Computed values

compound	space group	system	functional	result
CoPtAl2	P21	-	PBEsol	density of states within about 0.2 eV of the Fermi energy 0.670 states/eV per atom; near-E$_{F}$ spin polarization -17.39 %; largest single-site spin moment (m$_{max}$) 0.526 μ_B
Al5P2As3	R3m	-	PBE	cell volume per atom 22.4 A^3/atom
SrCuO$_{2}$(001) surface	Cmcm	4.0 Å film	WC	CBM depth below vacuum 3.66 eV
CdZn$_{2}$Te$_{3}$	P3m1	In substitutional on Zn (In$_\text{Zn}$) (site 1 of 2), 1 in 8	r²SCAN	length of lattice vector a 4.474 Å; cell parameter along the c axis 11.00 Å; mean dopant-site bond length (CN = 4) 2.926 Å; lattice volume change on a per-atom basis 3.383 %
CoPd	-	(11-20) film, about 8 Å thick	PBE	density of states within about 0.2 eV of the Fermi energy 1.137 states/eV per atom; near-E$_{F}$ spin polarization -83.93 %; largest single-site spin moment (m$_{max}$) 2.005 μ_B
half-Heusler CdCuSb	-	neutral Cu antisite on the Cd site (Cu$_\text{Cd}$), 24-atom cell, from the pure elements	MACE-MPA-0 (machine-learned potential)	defect formation enthalpy ΔH$_{f}$ 0.51 eV
ordered Mo$_{0.5}$W$_{0.5}$Se$_{2}$	P$\bar{6}$m2	Bi substitutional on Se (Bi$_\text{Se}$) (next to 3 Mo), 1 in 16	PBE+D3(BJ)	length of lattice vector a 3.280 Å; cell parameter along the c axis 12.96 Å; mean dopant-site bond length (CN = 3) 2.856 Å; lattice volume change on a per-atom basis 1.948 %
ordered PtSe$_{1.5}$S$_{0.5}$	-	ultrathin sheet	PBE	CBM depth below vacuum 4.42 eV
Sn2Ge6TeSSe6	Cm, No. 8	-	rVV10	cell volume per atom 26.4 A^3/atom
Hf$_{2}$ZrS$_{6}$	C2/m	-	MACE-MPA-0+D3(BJ) (machine-learned potential)	minimum optical phonon frequency ω$_{min}$ at the Γ point (imaginary modes negative) 49.12 cm-1
MoN	P31c	C substituting for N (site 2 of 2), 1 in 16	LDA	substitutional energy 1.54 eV
InAl4Sb5	R3m	(11-20) surface, 6.6 Å film	PET-OMat-S (machine-learned potential)	surface energy 0.49 J m-2
WMo$_{3}$S$_{4}$Se$_{4}$	P3m1	neutral Mo vacancy (V$_\text{Mo}$) (site 1 of 3), 36-atom cell	r²SCAN+D3(BJ)	average outward breathing displacement of the defect's nearest neighbours 0.038 Å; largest host-atom relaxation distance 0.180 Å
TiMoN$_{2}$	P$\bar{6}$m2	-	MACE-MPA-0 (machine-learned potential)	c$_{44}$ 86.11 GPa
Zn2CdS3	Cmc21	(100) surface, 11.9 Å film	HSE06@PBE	CBM depth below vacuum 3.74 eV
YIn3As2Br6	Fmmm	-	WC	density of states within about 0.4 eV of the Fermi energy 0.498 states/eV per atom